DFT results

* Bi1 Na2 O6 Sb1 [R3], (0001) biaxial strain, ε = +0.5%: r2SCAN E_strained − E_unstrained 0.477 meV atom⁻¹, mean in-plane normal stress in the tension-positive convention 1.284 GPa
* In1 N2 Sc1 [Cm], -2.25% uniaxial deformation along [010], cell otherwise fixed: BLYP E_strained − E_unstrained 6.888 meV atom⁻¹, stress along the uniaxial loading direction (positive for tension) -7.783 GPa
* S7 Se1 W4 [Cm], biaxially strained by -3% in the (100) plane, cell otherwise fixed: PET-OMat-S+D3(BJ) (machine-learned potential) E_strained − E_unstrained 29.46 meV atom⁻¹, mean in-plane normal stress in the tension-positive convention -9.387 GPa
* GdNi5 [P6/mmm], -1.5% uniaxial strain along [11-20]: MACE-MPA-0 (machine-learned potential) E_strained − E_unstrained 1.740 meV atom⁻¹, stress along the uniaxial loading direction (positive for tension) -2.711 GPa
* In1 S2 Ta1 [P-6m2], ε_[1-100] = +1%, uniaxial: PET-OMAD-S (machine-learned potential) E_strained − E_unstrained 0.756 meV atom⁻¹, stress along the uniaxial loading direction (positive for tension) 1.169 GPa
* F5 Li2 O1 Sb1 [P3_1], (0001) biaxial strain, ε = -0.8%: MACE-MPA-0 (machine-learned potential) E_strained − E_unstrained 0.390 meV atom⁻¹, mean in-plane normal stress in the tension-positive convention -0.678 GPa
* Si4CGe3 [Pm], +3.6% uniaxial strain along [001]: PET-MAD-S 1.6 (machine-learned potential) E_strained − E_unstrained 14.93 meV atom⁻¹, stress along the uniaxial loading direction (positive for tension) 7.022 GPa
* B1 La1 N2 [P-1], (010) biaxial strain, ε = +1.5%: PBEsol E_strained − E_unstrained 4.049 meV atom⁻¹, mean in-plane normal stress in the tension-positive convention 3.542 GPa
* titanium dioxide-B, ε_[010] = -1%, uniaxial: PBE E_strained − E_unstrained 0.926 meV atom⁻¹, stress along the uniaxial loading direction (positive for tension) -2.266 GPa
* LaAg2In [Fm-3m], +3% biaxial strain in the (110) plane, other dimensions held: PET-MAD-S 1.6 (machine-learned potential) E_strained − E_unstrained 16.59 meV atom⁻¹, mean in-plane normal stress in the tension-positive convention 3.491 GPa
* WTiO4 [Cmmm], +4.5% shear strain between [010] and [100]: PET-OMat-S (machine-learned potential) (remark: doubtful: it relaxed to a cell whose proportions differ from the given one's by over 8%) E_strained − E_unstrained 2.827 meV atom⁻¹, stress in shear 1.763 GPa
* Al3B5N8 [Cm], +1% uniaxial strain along [100]: PBEsol E_strained − E_unstrained 1.146 meV atom⁻¹, stress along the uniaxial loading direction (positive for tension) 4.957 GPa
* Ge2 Pb1 Si1 [P-4m2], ε_[110] = +1%, uniaxial: AM05 E_strained − E_unstrained 0.489 meV atom⁻¹, stress along the uniaxial loading direction (positive for tension) 0.614 GPa
* Fe2 Mn1 [P-3m1], (0001) biaxial strain, ε = -3%: PET-OMat-S (machine-learned potential) E_strained − E_unstrained 7.285 meV atom⁻¹, mean in-plane normal stress in the tension-positive convention -6.904 GPa
* Mg1 S4 Zn3 [Pm], ε_[010] = +2.4%, uniaxial: PBEsol E_strained − E_unstrained 2.662 meV atom⁻¹, stress along the uniaxial loading direction (positive for tension) 1.847 GPa
* indium bismuthide (InBi) [Immm], ε_[100] = -1%, uniaxial: PBEsol (remark: doubtful) E_strained − E_unstrained 0.880 meV atom⁻¹
* B4 zinc oxide, (11-20) biaxial strain, ε = -1.5%: PBE E_strained − E_unstrained 3.220 meV atom⁻¹, mean in-plane normal stress in the tension-positive convention -2.599 GPa
* Ti3GeO8 [Pm], -1% uniaxial strain along [010]: PET-OMAD-S (machine-learned potential) E_strained − E_unstrained 0.617 meV atom⁻¹, stress along the uniaxial loading direction (positive for tension) -1.093 GPa
* 4H-silicon carbide, biaxially strained by +1.5% in the (0001) plane, cell otherwise fixed: Vashishta (force field) E_strained − E_unstrained 7.537 meV atom⁻¹, mean in-plane normal stress in the tension-positive convention 7.341 GPa
* stannite Cu2HgSiTe4, ε_[110] = -0.75%, uniaxial: MACE-MPA-0 (machine-learned potential) E_strained − E_unstrained 0.275 meV atom⁻¹, stress along the uniaxial loading direction (positive for tension) -0.397 GPa
* Bi1 O3 Ru1 [R3c], biaxially strained by +3% in the (0001) plane, cell otherwise fixed: MACE-MPA-0 (machine-learned potential) E_strained − E_unstrained 23.22 meV atom⁻¹, mean in-plane normal stress in the tension-positive convention 8.995 GPa
* Al1 In3 N4 [Cm], biaxially strained by -2.25% in the (010) plane, cell otherwise fixed: PET-OMAD-S+D3(BJ) (machine-learned potential) E_strained − E_unstrained 16.22 meV atom⁻¹, mean in-plane normal stress in the tension-positive convention -8.677 GPa
* Al1 As3 Ga2 [I-4m2], (001) biaxial strain, ε = +1%: PET-MAD-S 1.6 (machine-learned potential) E_strained − E_unstrained 1.477 meV atom⁻¹, mean in-plane normal stress in the tension-positive convention 1.026 GPa
* Ge1 Si7 Sn4 [Pm], biaxially strained by -3% in the (001) plane, cell otherwise fixed: PET-OMAD-S (machine-learned potential) E_strained − E_unstrained 23.11 meV atom⁻¹, mean in-plane normal stress in the tension-positive convention -5.388 GPa